Computed values

monoclinic GaCuMgCa [C2/m] | DFT (r2SCAN) | single-crystal elastic constant C11: 71.5 GPa | single-crystal elastic constant C12: 30.5 GPa | single-crystal elastic constant C13: 47.8 GPa | single-crystal elastic constant C22: 98.2 GPa | single-crystal elastic constant C23: 23.0 GPa | single-crystal elastic constant C33: 72.6 GPa
rhombohedral ZnY8Se4S3 [R-3m] | DFT (r2SCAN) | imaginary part of the interband dielectric function at 0.5 eV: 53 | imaginary part of the interband dielectric function at 0.75 eV: 37 | imaginary part of the interband dielectric function at 1 eV: 22 | imaginary part of the interband dielectric function at 1.25 eV: 15 | imaginary part of the interband dielectric function at 1.5 eV: 10 | imaginary part of the interband dielectric function at 2 eV: 6.5
CaPd2SiAs [I4mm] | DFT (r2SCAN) | V_zz at the Ca nucleus: -0.18 ×10²¹ V/m² | EFG asymmetry parameter η at the Ca site: 0.00 | unsigned quadrupole coupling constant (QCC) of Ca: 0.173 MHz | highest-frequency Ca NQR line: 0.037 MHz | V_zz at the Si nucleus: 1.33 ×10²¹ V/m² | EFG asymmetry parameter η at the Si site: 0.00
monoclinic GaSc6Te5 [C2/m] | r²SCAN+rVV10 | real part of the dielectric constant at a wavelength of 633 nm: 3.6 | imaginary part of the dielectric constant at a wavelength of 633 nm: 9.8
LaMgPt2Si2 [P-3m1] | DFT (r2SCAN) | DOS at the Fermi level: 0.44 per eV per atom
rhombohedral double perovskite BiBa2SbO6 | DFT (r2SCAN) | energy spacing of the two uppermost valence bands: 1.08 eV
Hf2V3Cr [R-3m] | DFT (r2SCAN) | calculated band gap with SOC: 0.00 eV
tetragonal Cu6SrSb2 [P4/mmm] | DFT (r2SCAN) | imaginary part of the interband dielectric function at 3 eV: 9.3 | imaginary part of the interband dielectric function at 5 eV: 6.3
monoclinic NaCs2BP2 [C2/m] | hybrid DFT (HSE06) | calculated E_g^dir: 2.63 eV | calculated band gap with SOC: 2.43 eV
Ba5SiO4Br6 [C2/c] | r²SCAN+rVV10 | bulk-to-shear modulus ratio: 2.03 | longitudinal sound velocity v_L: 3.54 km s⁻¹ | shear wave velocity: 1.93 km s⁻¹ | v_m: 2.15 km s⁻¹ | Debye temperature θ_D: 214 K | minimum lattice thermal conductivity κ_min: 0.46 W/(m·K)
monoclinic RhI3 [C2/m] | r²SCAN+rVV10 | intralayer electron effective mass: 2.3 mₑ | n-type DOS effective mass: 3.4 mₑ | effective density of states for electrons at room temperature: 1.6e+20 cm^-3 | ΔE to next CB: 0.07 eV | hole effective mass: 3.3 mₑ | effective mass of holes within the layers: 4.0 mₑ
monoclinic NpFe2Na2O6 [Cm] | r²SCAN+U | n-type DOS effective mass: 26 mₑ | effective density of states for electrons at room temperature: 3.3e+21 cm^-3 | energy of the next same-spin conduction band above the lowest conduction band: 0.03 eV | valence band DOS mass: 23 mₑ | effective density of states at the valence band edge at room temperature: 2.8e+21 cm^-3 | energy separation to the next valence band of the same spin: 0.06 eV
SrZn2N2 [P-3m1] | r²SCAN + SOC | valence-band spin splitting: 0.00 meV | spin-splitting parameter α of the valence band: 0.00 eV Å | spin-splitting energy ΔE (CB): 0.00 meV | conduction-band spin-splitting coefficient α: 0.00 eV Å
orthorhombic NiBaC2 [Amm2] | DFT (r2SCAN) | energy above hull (E_hull): 51 meV atom⁻¹ | E_coh: 5.58 eV per atom | crystal density: 5.80 g/cm3
monoclinic Sn2Ag3GeTe6 [C2/m] | r²SCAN+rVV10 | single-crystal elastic constant C44: 42.1 GPa | single-crystal elastic constant C55: 24.6 GPa | single-crystal elastic constant C66: 21.5 GPa | single-crystal elastic constant C15: 9.8 GPa | single-crystal elastic constant C25: -5.1 GPa | single-crystal elastic constant C35: -2.4 GPa
trigonal Al2MgY3 [P-3m1] | DFT (r2SCAN) | imaginary part of the interband dielectric function at 0.5 eV: 20 | imaginary part of the interband dielectric function at 0.75 eV: 12 | imaginary part of the interband dielectric function at 1 eV: 12 | imaginary part of the interband dielectric function at 1.25 eV: 25 | imaginary part of the interband dielectric function at 1.5 eV: 30 | imaginary part of the interband dielectric function at 2 eV: 28
tetragonal Pt2LaSi2 [P4/nmm] | DFT (r2SCAN) | mean Bader atomic volume of lanthanum: 20.0 Å³ | mean Bader atomic volume of platinum: 23.1 Å³ | mean Bader atomic volume of silicon: 12.6 Å³
hexagonal ScLaO3 [P63/mmc] | DFT (r2SCAN) | energy spacing of the two uppermost valence bands: 0.22 eV
rhombohedral Al4Ir2NiCa [R-3m] | DFT (r2SCAN) | width of the hyperbolic region: 0.00 eV | interband ε_2 averaged over 800–2500 nm: 27
monoclinic Ba5SiO4Cl6 [C2/c] | r²SCAN + SOC | r2SCAN gap with SOC: 5.37 eV
GdYO2Se [P3m1] | hybrid DFT (HSE06) | calculated E_g: 3.20 eV
triclinic CsMo4O28P7 [P-1] | r²SCAN+U | V/N: 15.2 Å³/atom
Tl3Sc(PO4)2 [P-3m1] | DFT (r2SCAN) | V/N: 15.2 Å³/atom
tetragonal Al2CuCr [P4/mmm] | DFT (r2SCAN) | total magnetic moment per atom: 0.00 μB per atom